Calculated properties

According to ωB97M-V//r2SCAN+rVV10, the reaction O-[C5H13O2Si]* + MoO2Cl2 → O-MoO2Cl* + [C5H13O2Si]Cl* at a full inhibitor layer of trimethoxy(propyl)silane (bound by Si(nPr)(OMe)3 + H* → SiC5H13O2* + CH4O; 2.5 per nm²), less one molecule per cell, on a-HfO$_2$ with a surface OH coverage of 6.7 per nm² (supercell area of 1.19 nm²) (remark: not checked against measurements; one patch of a glass that a learned potential made) has a saddle-point energy relative to the isolated reactants of -0.06 eV, a ΔE‡ (from the adsorbed state) of 1.46 eV and a final-state energy with products adsorbed, relative to reactants at infinite separation of -1.00 eV.
At the optB88-vdW//r2SCAN+rVV10 level, the reaction O-[C4H12NSi]* + MoCp2H2 → O-MoH(C5H5)2* + [C4H12NSi]H (MoCp2H2 = bis(cyclopentadienyl)dihydridomolybdenum) at a full inhibitor layer of bis(dimethylamino)dimethylsilane (bound by SiMe2(NMe2)2 + H* → SiC4H12N* + C2H7N; 2.1 per nm²) on a-SiO$_2$ with a surface OH coverage of 4.1 per nm² (supercell area of 1.45 nm²) (remark: not checked against measurements; from a constrained structure, not a true saddle; one patch of a glass that a learned potential made; the slab has a lower form) shows a saddle-point energy relative to the isolated reactants of 2.82 eV and a ΔE‡ (from the adsorbed state) of 3.91 eV.